Calculated properties

| crystal | space group | functional | average distance d_avg from Li to the 2 nearest atoms [Å] | average distance d_avg from Na to the 2 nearest atoms [Å] |
|---|---|---|---|---|
| Na3LiH8O4Cl4 | C2/m | GGA-PBE | 2.032 | 2.391 |